We ran N12-SX on InAlSe3 (R32) (on the lattice of InAlS3) and found that its computed E<sub>g</sub>^dir is 2.264 eV.

When WCd<sub>2</sub>MgN<sub>4</sub> (I-42m, tetragonal) is calculated with DFT-r2SCAN, the crystallographic density D<sub>x</sub> is 6.984 g/cm³, the average distance from each atom to its closest neighbor is 2.002 Å, the lattice constant a is 4.835 Å, the unit cell dimension c is 9.946 Å and the Cd-site bond length averaged over the 4 nearest neighbours is 2.249 Å.